Simulation summary

According to revPBE, the (001) surface of Co [Fm-3m] (8.7 Å film) has a magnetic moment of 1.73 μB/atom.
According to WC, Ni₃Te₂ [P2₁/m, no. 11] has a density of states within about 0.2 eV of the Fermi level of 0.888 states/eV per atom.
At the PBEsol level, Au substituting for Ni in PtNiCuAl3 [R3m] (1 in 4) shows a density of states within about 0.4 eV of the Fermi level of 0.463 states/eV per atom.
According to PBE, the neutral arsenic vacancy (V_As) (site 2 of 7) in Ga₅Al₂As₇ [Cm, no. 8] (42-atom supercell) (remark: doubtful) has a net spin moment of the cell of 0.325 μB and a largest spin moment on one atom of 0.030 μB.
At the r2SCAN+rVV10 level, substitutional silicon on the aluminum site (Si_Al) in ScGaAlInO₆ [R3, no. 146] (1 in every 4 substituted) shows a substitution energy of 3.29 eV.
At the PBE level, InGaSb₂(112̄0) [P3m1, no. 156] (film 8.9 angstroms in thickness) shows a calculated smallest direct gap of 1.239 eV. In the lab, bulk Ga0.5In0.5Sb (alloy, F-43m) shows a band gap of 0.43 eV.
At the WC level, a neutral V vacancy in TiVSi4 [P2/c] (24-atom cell, from the pure elements) (remark: doubtful: it includes the strain energy of another functional's geometry) shows a formation energy of 3.26 eV.
At the optB86b-vdW level, Pt2Mo-type VNi₂(0 0 1) [Immm, no. 71] (film 11.3 angstroms in thickness) (remark: doubtful: it includes the strain energy of another functional's geometry) shows a surface energy of 3.03 J/m2.
At the LDA level, Bi substituting for Sn (next to 3 Si and 1 Sn) in SiSn [P3m1] (1 in 12) shows a density of states within about 0.4 eV of the Fermi level of 0.246 states/eV per atom.
According to PBE, KSbS2 [C2/c] has a shortest distance between two atoms of 2.459 Å.
According to PBEsol, PdNiGeSi(1 0 0) [Pmn2₁, no. 31] (film 5.2 angstroms in thickness) has a work function of 4.51 eV.
At the vdW-DF-C09 level, the neutral sulfur vacancy (V_S) (site 1 of 2) in tantalum(IV) sulfide [R3̄m, no. 166] (24-atom supercell) shows a density of states within about 0.4 eV of the Fermi level of 0.454 states/eV per atom.